DFT results

r²SCAN+rVV10 gives the band of the Si-P stretch of PH2 bonded to Si (mixed with the motion of the slab's own bonds; one mode per cell) at the reacting site after the step PH3(g) → PH2* + H* (at two bonded surface atoms (bare Si and bare Si)) on otherwise H-terminated Si(110) (1.3 nm² supercell) (remark: the product may have lower forms) a mean bond distance of the stretching bonds of 2.277 Å, a longitudinal interatomic force constant (Cartesian IFC) of the bond of 8.9 eV/Å² and a proportion of the band due to the named motion of 61 %.

PBEsol predicts that the band of the Mo-C stretch of C bonded to Mo and O (the lower in wavenumber of 2 such; one mode per cell) at the reacting site after the step Mo(CO)6 → Mo(CO)5* + CO on α-cristobalite SiO2(101) with a single-silanol density of 4.9 nm⁻² (1.6 nm² supercell) (remark: the product may have lower forms) has a mean bond distance of the stretching bonds of 2.026 Å.

rev-vdW-DF2 gives the band of the Mo-N stretch of N bonded to Mo and Si (mixed with the Si-N stretch of N bonded to Mo and Si; one mode per cell) at the reacting site after the step N-MoCl4* + NH3 → N-MoCl3(NH2)* + HCl (earlier: MoCl5 binds at N-H and loses Cl as HCl; one surface proton had also moved) on β-Si3N4(0001) covered with NH2 (6.0 nm⁻²) and NH (6.0 nm⁻²) (1.5 nm² supercell) (remark: the product may have lower forms) a mean bond distance of the stretching bonds of 1.764 Å.

rev-vdW-DF2 gives the band of the O-H stretch of OH bonded to three In (3 modes per cell) on hydroxylated (111) surface of bixbyite In2O3 with a bridging OH density of 3.4 nm⁻² (1.8 nm² supercell) a mean bond distance of the stretching bonds of 0.974 Å.

r²SCAN+rVV10 gives the band of the O-H stretch of OH bonded to two Hf (one mode per cell) at the reacting site after the step O-H* + HfCl4 → O-HfCl3* + HCl on hydroxylated m-HfO2(-111) surface (OH coverage: 2.3 nm⁻² terminal, 2.3 nm⁻² bridging) (1.3 nm² supercell) (remark: the product may have lower forms) a mean bond distance of the stretching bonds of 0.962 Å and a longitudinal interatomic force constant (Cartesian IFC) of the bond of 48.8 eV/Å².

PBEsol predicts that the band of the symmetric Si-C stretch of CH3 bonded to Si (one mode per cell) at the reacting site after the step O-H* + SiMe3(NMe2) → O-SiMe3* + HNMe2 on OH-terminated α-Al2O3(0001) with 15.3 bridging OH nm⁻² (1.4 nm² supercell) (remark: the product may have lower forms) has a mean bond distance of the stretching bonds of 1.887 Å.

PBEsol gives the band of the symmetric N-H stretch of weakly hydrogen-bonded NH2 bonded to Al (6 modes per cell) at the reacting site before the step N-H* + MoO2Cl2 → N-MoO2Cl* + HCl on AlN(10-10), with one NH2 on each top Al and one H on each top N (0.9 nm² cell) a mean bond distance of the stretching bonds of 1.029 Å.

rev-vdW-DF2 gives the band of the symmetric Hf-N stretch of N bonded to two C and Hf (mixed with the rock of CH3 bonded to N; one mode per cell) at the reacting site after the step Ge-H* + Hf(NMe2)4 → Ge-Hf(NMe2)3* + HNMe2 on Ge(100)-(2×1):H with one H bonded to each Ge of every dimer (1.3 nm² supercell) (remark: the product may have lower forms) a mean bond distance of the stretching bonds of 2.014 Å.